Calculated properties

## clean distorted cubic TaN(100) surface with an adsorbed Pt_3 cluster, before reaction with the surface
r2SCAN+rVV10 results
remark: this method missed its lab check; the slab's magnetism may be an artefact; a soft, vacancy-free slab, unlike the real crystal
energy of the heaped or upright form less the flat-lying form: 1.26 eV

## a 6-atom Au cluster on Ru(0001), with a full layer of H in fcc hollows, unreacted with the surface
RPBE results
remark: the same calculation in r2SCAN+rVV10 missed its lab check; a larger cell may hold a lower, longer shape; rests on an intact structure that is metastable against reacting with the surface
energy of the heaped or upright form less the flat-lying form: -0.23 eV

## ruthenium cluster (n = 5) on a bare MgO(100) substrate, before reaction with the surface
r2SCAN+rVV10 results
remark: this method missed its lab check; the flat form isn't level
energy of the heaped or upright form less the flat-lying form: -1.97 eV

## a 6-atom Pd cluster on bare β-Mo2N(001), unreacted with the surface
r2SCAN+rVV10 results
remark: this method missed its lab check; the slab's magnetism may be an artefact
energy of the heaped or upright form less the flat-lying form: 1.07 eV

## 5-atom Ru cluster on the bare m-ZrO₂(1̄11) surface, before reaction with the surface
PBEsol results
remark: the same calculation in r2SCAN+rVV10 missed its lab check
energy of the heaped or upright form less the flat-lying form: -1.25 eV

## 5-atom Pd cluster on the Ta(110) surface, before reaction with the surface
PBEsol results
remark: the same calculation in r2SCAN+rVV10 missed its lab check
energy of the heaped or upright form less the flat-lying form: 2.48 eV

## 6-atom W cluster on the unpassivated (001) surface of β-Mo₂N-type tetragonal W₂N, before reaction with the surface
r2SCAN+rVV10 results
remark: this method missed its lab check; a larger cell may hold a lower, longer shape; rests on an intact structure that is metastable against reacting with the surface; the slab's magnetism may be an artefact; the surface is metastable, as it has a lower form
energy of the heaped or upright form less the flat-lying form: -0.03 eV

## a 4-atom Cu cluster on 4H-SiC(0001), with one H on each top Si atom, unreacted with the surface
HSE06+D3(BJ)//r2SCAN+rVV10 results
remark: the same calculation in r2SCAN+rVV10 missed its lab check; rests on an intact structure that is metastable against reacting with the surface; the heaped form may be barely stable, or a saddle
energy of the heaped or upright form less the flat-lying form: -0.13 eV

## Pt_3 on single-layer WS₂, before reaction with the surface
PBEsol results
remark: the same calculation in r2SCAN+rVV10 missed its lab check
energy of the heaped or upright form less the flat-lying form: -0.71 eV

## copper cluster (n = 4) on a bare RuO₂(110) substrate, before reaction with the surface
PBEsol results
remark: the same calculation in r2SCAN+rVV10 missed its lab check; the slab's magnetism may be an artefact
energy of the heaped or upright form less the flat-lying form: 0.85 eV

## copper cluster (n = 3) on a bare TiC(100) substrate, before reaction with the surface
RPBE results
remark: the same calculation in r2SCAN+rVV10 missed its lab check
energy of the heaped or upright form less the flat-lying form: -0.02 eV

## W_6 on single-layer WSe₂, before reaction with the surface
HSE06+D3(BJ)//r2SCAN+rVV10 results
remark: the same calculation in r2SCAN+rVV10 missed its lab check
energy of the heaped or upright form less the flat-lying form: -2.53 eV

## 4-atom Fe cluster on the W(110) surface, before reaction with the surface
RPBE results
remark: the same calculation in r2SCAN+rVV10 missed its lab check
energy of the heaped or upright form less the flat-lying form: 1.67 eV

## 1T-HfS₂-monolayer-supported Au6 cluster, before reaction with the surface
rev-vdW-DF2 results
remark: the same calculation in r2SCAN+rVV10 missed its lab check; the flat form isn't level
energy of the heaped or upright form less the flat-lying form: -0.11 eV

## Ag_4 supported on Si(100)(2×1)-H, two H per dimer (one on each dimer atom), before reaction with the surface
rev-vdW-DF2 results
remark: the same calculation in r2SCAN+rVV10 missed its lab check; rests on an intact structure that is metastable against reacting with the surface; the flat form isn't level
energy of the heaped or upright form less the flat-lying form: 0.03 eV

## a 2-atom Ir cluster on monolayer MoSe2, unreacted with the surface
rev-vdW-DF2 results
remark: the same calculation in r2SCAN+rVV10 missed its lab check; rests on an intact structure that is metastable against reacting with the surface; the flat form isn't level
energy of the heaped or upright form less the flat-lying form: -0.05 eV